1. TaN in P-6m2, F trapped at a vacancy of N, F next to 6 Ta and 8 N: r²SCAN shortest F-Ta distance 2.30 Å, shortest F-N distance 2.89 Å, distance of F from the nearest ideal N site (a vacated one) 0.00 Å